DFT results

[rev-vdW-DF2] MoH2 on the Mo/Si-terminated (110) surface of tetragonal MoSi2: net Bader charge on the adsorbate = -0.69 e, work function change on adsorption (one adsorbate per 1.25 nm²) = -0.20 eV, highest harmonic wavenumber of the adsorbate = 1306 cm-1
[r2SCAN+rVV10] MgCp2 adsorbed on amorphous InGaZnO4 with 6.9 OH per nm², molecular adsorbate, areal density 0.86 nm⁻² (remark: partly dissociated, with a bond stretched by over 18%; one small patch, and a learned potential made the glass; the surface is metastable, as it has a lower form; a bond of the surface opens): net Bader charge on the adsorbate = 0.34 e, vacuum level shift on adsorption = 0.38 eV
[r2SCAN+rVV10] butanal adsorbed on TiN(111), with a full layer of NH in the places of the next N, molecular adsorbate, areal density 1.08 nm⁻² (remark: an idealized termination): net Bader charge on the adsorbate = -0.03 e, work function change on adsorption = -0.10 eV
[rev-vdW-DF2] CCHC(C)CH(C)O adsorbed on Ru(10-11): net Bader charge on the adsorbate = -2.06 e, work function change on adsorption (one adsorbate per 0.93 nm²) = -0.28 eV, highest harmonic wavenumber of the adsorbate = 3033 cm-1
[rev-vdW-DF2] BC adsorbed on Si-terminated MnP-type RhSi(011) (axes b < a < c): net Bader charge on the adsorbate = -1.72 e, work function change on adsorption (one adsorbate per 1.58 nm²) = 0.11 eV, highest harmonic wavenumber of the adsorbate = 1494 cm-1
[rev-vdW-DF2] SiH adsorbed on the Rh (111) facet: net Bader charge on the adsorbate = 0.89 e, work function change on adsorption (one adsorbate per 1.01 nm²) = -0.19 eV, highest harmonic wavenumber of the adsorbate = 2091 cm-1
[rev-vdW-DF2] C2 adsorbed on Al-terminated RuAl(100): net Bader charge on the adsorbate = -1.89 e, work function change on adsorption (one adsorbate per 1.07 nm²) = 0.36 eV, highest harmonic wavenumber of the adsorbate = 1699 cm-1
[r2SCAN+rVV10] TiCl4 + bare diamond(100)-(2×1) symmetric-dimer system, molecular adsorbate, areal density 0.99 nm⁻² (remark: partly dissociated, with a bond stretched by over 18%): net Bader charge on the adsorbate = 0.20 e, vacuum level shift on adsorption = 0.13 eV
[r2SCAN+rVV10] Ru(acac)3 adsorbed on amorphous Si3N4 with 4.3 NH2 and 4.3 NH per nm², molecular adsorbate, areal density 0.43 nm⁻² (remark: one small patch, and a learned potential made the glass; the surface is metastable, as it has a lower form): net Bader charge on the adsorbate = -0.03 e, vacuum level shift on adsorption = -0.13 eV, magnitude of the adsorbate's Hirshfeld spin moment = 1.00 μB
[r2SCAN+rVV10] Hf(NMe2)4 adsorbed on a free monolayer of WSe2, molecular adsorbate, areal density 0.66 nm⁻²: net Bader charge on the adsorbate = 0.01 e, vacuum level shift on adsorption = -0.15 eV
[r2SCAN+rVV10] pyrrole adsorbed on Co(0001), with a full layer of H in fcc hollows, coverage 1.19 per nm², intact: net Bader charge on the adsorbate = 0.06 e, work function change on adsorption = -0.26 eV, magnitude of the adsorbate's Hirshfeld spin moment = 0.02 μB
[r2SCAN+rVV10] atomic N on bare alpha-Al2O3(0001), θ = 0.73 nm⁻²: net Bader charge on the adsorbate = -0.53 e, vacuum level shift on adsorption = 0.15 eV, magnitude of the adsorbate's Hirshfeld spin moment = 0.82 μB
[rev-vdW-DF2] CH3CHCH adsorbed on the Mo (111) facet: net Bader charge on the adsorbate = -0.86 e, work function change on adsorption (one adsorbate per 1.2 nm²) = -0.22 eV, highest harmonic wavenumber of the adsorbate = 2978 cm-1
[r2SCAN+rVV10] atomic O adsorbed on α-quartz SiO2(0001) with 9.7 F per nm², coverage 0.70 per nm² (remark: a bond of the surface opens): net Bader charge on the adsorbate = -0.82 e, vacuum level shift on adsorption = 0.03 eV, magnitude of the adsorbate's Hirshfeld spin moment = 0.00 μB
[rev-vdW-DF2] adsorbed Ta(CH3OH)(CH3O)2(NH) on ε-TaN(10-11) (N termination): net Bader charge on the adsorbate = -0.20 e, work function change on adsorption (one adsorbate per 1.12 nm²) = -1.08 eV, highest harmonic wavenumber of the adsorbate = 3309 cm-1
[rev-vdW-DF2] Si2 on Al/Co-terminated CoAl(110): net Bader charge on the adsorbate = -0.10 e, work function change on adsorption (one adsorbate per 0.91 nm²) = 0.04 eV, highest harmonic wavenumber of the adsorbate = 302 cm-1
[r2SCAN+rVV10] TaF5 adsorbed on H-terminated Si(100)-(2×1) with one H per dimer atom, molecular adsorbate, areal density 0.85 nm⁻²: net Bader charge on the adsorbate = -0.15 e, vacuum level shift on adsorption = 0.37 eV
[rev-vdW-DF2] AlCpI adsorbed on Al/Ni-terminated NiAl(110) (remark: some starts fell apart, so it may be short-lived): net Bader charge on the adsorbate = 0.27 e, work function change on adsorption (one adsorbate per 0.94 nm²) = -0.38 eV, highest harmonic wavenumber of the adsorbate = 3138 cm-1
[r2SCAN+rVV10] ZnEt2 adsorbed on Si0.5Ge0.5(100), with OH on each dimer's Si and H on its Ge, on alternate sides of the row, molecular adsorbate, areal density 0.82 nm⁻² (remark: one random arrangement of the alloy; at best metastable, as a reacted form is lower in r2SCAN+rVV10): net Bader charge on the adsorbate = 0.00 e, vacuum level shift on adsorption = 0.18 eV
[r2SCAN+rVV10] O3 adsorption complex on clean Al(111), molecular adsorbate, areal density 0.91 nm⁻² (remark: a lower site may have been missed; at best metastable, as a reacted form is lower in r2SCAN+rVV10; some Bader basins are ill defined): net Bader charge on the adsorbate = -1.86 e
[rev-vdW-DF2] SiH2I2 adsorbed on Si-terminated CoSi2(111) precovered with 4.0 (Cp) per nm², simulation cell of 1.49 nm² in the surface plane: net Bader charge on the adsorbate = 0.03 e, work function change on adsorption = 0.00 eV, highest harmonic wavenumber of the adsorbate = 2216 cm-1
[r2SCAN+rVV10] Hf(NEtMe)4 adsorbed on bare Cu(111), molecular adsorbate, areal density 0.67 nm⁻²: net Bader charge on the adsorbate = 0.11 e, work function change on adsorption = -1.34 eV
[rev-vdW-DF2] cyclo[C(CH3)CH2CH2CH2CH2] adsorbed on Ir(211): net Bader charge on the adsorbate = 0.00 e, work function change on adsorption (one adsorbate per 1.09 nm²) = -0.96 eV, highest harmonic wavenumber of the adsorbate = 3018 cm-1
[r2SCAN+rVV10] EtSH adsorbed on bare α-MoO3(010), coverage 0.77 per nm², intact (remark: the gap nearly closes, so it's sensitive to the cell and method): net Bader charge on the adsorbate = 0.13 e, vacuum level shift on adsorption = -0.22 eV